Compound	Symmetry	Method	CBM effective mass [m₀]
potassium tritelluride	Pnma, no. 62	r²SCAN+rVV10	0.28
BaCo2O4	Pmmn, no. 59	r²SCAN+U	1.10
Fr2TcBr6	Fm-3m, no. 225	r²SCAN+rVV10	2.80
AgPtF4	I4/mcm, no. 140	r2SCAN	4.90
Ca2AmSbO6	Pc, no. 7	r2SCAN	10.00
Sr2ZnSb2	Cmc21, no. 36	r²SCAN+rVV10	0.30
C2H4N4S	P21/c	r²SCAN+rVV10	3.20
C10H18P2Pb	C2/c, no. 15	r²SCAN+rVV10	0.66